DFT results

Boltzmann equation in r2SCAN gives K2GeTe4 (space group P2_1/c) a mean width of the phonons, as a share of their frequency, at 300 K by the Boltzmann equation in r2SCAN of 8.06 %. HSE06 gives delafossite AgAlO2 (space group R-3m) a density-of-states mass of the electrons in HSE06 of 0.65 mₑ, a complexity factor of the electrons in HSE06 of 1.3, an electron mass in HSE06, in the lightest direction of 0.27 mₑ, an electron mass in HSE06, in the heaviest direction of 1.06 mₑ, an assured complexity factor of the electrons in HSE06 of 1.3 and an assured density-of-states mass of the electrons in HSE06 of 0.65 mₑ. r²SCAN gives Cd11In (space group I41/amd) a density of 8.04 g/cm³, an energy above competing phases of 38 meV/atom, a cohesive energy of 1.14 eV/atom and a states at Fermi level of 0.28 per eV per atom. vdW-DF3-opt2 gives Mg2Al2Se4S (space group P-3m1) an energy of formation of -1.09 eV/atom. HSE06 with independent particles, at long wavelengths predicts that LaSc(BO3)2 (space group R-3) (wavelength: 589) has a long-wave refractive index by independent particles on HSE06's bands of 1.77 and a long-wave birefringence by independent particles on HSE06's bands of 0.057. r²SCAN gives Ti5SiSb2(110) (space group I4/mcm) a surface energy of 1.46 J/m2. HSE06 gives BeSiSb2 (space group I-42d) a calculated least direct gap of 1.35 eV. HSE06 with spin-orbit coupling where it matters, over all directions predicts that Sr2In2SnS7 (space group P21/m) has a mean electron mass of 0.86 m_e.